{"formula": "La3Ga5SnO14", "sg": "P321, #150", "case": "substitutional nitrogen impurity at the oxygen site, Wyckoff position 6g (0.08, 0.23, 0.76)", "xc": "r2SCAN with HSE06 band edges", "remark": "By its imaginary polar vibration the perfect crystal would distort at 0 K, and these numbers are for the undistorted form", "unpaired-electron count n_unp at a net charge of +3": 0.00, "unpaired-electron count n_unp at a net charge of +2": 1, "unpaired-electron count n_unp at a net charge of +1": 0.00, "unpaired-electron count n_unp at a net charge of 0": 1, "unpaired-electron count n_unp at a net charge of -1": 0.00}